First-principles data

compound & system & theory & remark & binding energy (positive if bound) relative to 2 separate atoms of interstitial H 4.9 Å into the GaN (Fermi level at the VBM of GaN) [eV] & binding energy (positive if bound) relative to 2 separate atoms of interstitial H 4.9 Å into the GaN (Fermi level at mid-gap of GaN) [eV] \\
\hline
N vacancy with 2 H atoms added near the interface between Si3N4 and the polar faces of GaN & distance from interface 1 1.4 Å, within GaN, (0001) Ga-face in contact with Si3N4 & HSE06 & one site in one model; the passivant doesn't stay bonded at the defect; its depth differs with its charge; not checked against measurements & -0.08 & 0.81 \\